r²SCAN+rVV10 gives the etch step F2(g) → 2 F (each on 2 Zn) (F2 breaking its F-F bond) on clean wurtzite ZnO(10-10) surface (A_cell = 1.34 nm²) a zero-point energy correction to the reaction energy relative to the separated reactants of 0.01 eV.
r²SCAN+rVV10 gives the etch step (*Ge)3GeH + F(g) → (*Ge)3Ge• + HF(g) (F• taking H) on Ge(111):H (1 H per top Ge) (A_cell = 1.25 nm²) a ZPE correction to the reaction energy (separated reactants → separated products) of 0.05 eV.
r²SCAN+rVV10 predicts that the reaction H* + Br* → HBr(g) (recombinative desorption) at neighbouring atoms of two dimers in one row (Ge-H and Sn-Br) on otherwise clean Ge(001)-2×1 (2.56 nm² cell) has a ZPE(separated products) − ZPE(initial state) of -0.06 eV.
r²SCAN+rVV10 gives the reaction GeH4 → GeH3* + H* (dissociative adsorption) on bare Ta(110) (1.23 nm² cell) (remark: other bonds change too) a ZPE correction to the reaction energy, separated reactants → product of -0.05 eV.
r²SCAN+rVV10 gives the reaction Y-O + HCl → Y-Cl + H-O of one molecule with one Y-O bond in amorphous Y2O3 (at one 2.32 Å bond picked for a low transition state, with the attacked Y bonded to 6 O, and the leaving O to 3 Y at angles of 96° and 131° to the bond) (remark: a learned potential made the glass; other bonds change too; the molecule falls apart with no barrier) a zero-point contribution to the energy of reaction (referenced to the isolated molecule and pristine glass) of 0.16 eV.
r²SCAN+rVV10 gives the reaction OH* + HCOOH → O2CH* + H2O (surface group's replacement) on amorphous InGaZnO4 with a surface OH density of 6.9 nm⁻² (A_cell = 1.16 nm²) (remark: one patch of a glass that a learned potential made) a ZPE correction to the reaction energy from separated reactants to separated products of -0.08 eV.
r²SCAN+rVV10 gives the etch step (*N)2(*NH)Ti(NH2) + HCl(g) → (*N)2(*NH)TiCl + NH3(g) (HCl replacing NH2; Ti in place of the reacting Si atom) on β-Si3N4(0001) surface with 6.0 NH2 groups and 6.0 NH groups per nm² (A_cell = 1.50 nm²) a ZPE correction to the reaction energy (separated reactants → separated products) of 0.11 eV.
r²SCAN+rVV10 predicts that the reaction InCl3(g) → InCl2* + Cl* (dissociative adsorption) at neighbouring atoms of two dimers in one row (bare Si and bare Si) on otherwise H-passivated Si(001)-2×1 surface (in-plane supercell area 2.36 nm²) has a ZPE correction to the reaction energy, separated reactants → product of 0.04 eV.